DFT results

We ran PBE0-D3(BJ) on the gas-phase reaction SiH3(nPr) → SiH2 + C3H8 and found that its reaction enthalpy at 298 K is 233.1 kJ/mol and its reaction entropy at 298 K and 1 bar is 148 J/(mol K).
We ran DFT (r2SCAN) on fcc Ir(111) with one adsorbed C atom per cell (102 Å² surface cell) and found that its mean Ir-C bond length between added atoms and the substrate is 1.93 Å.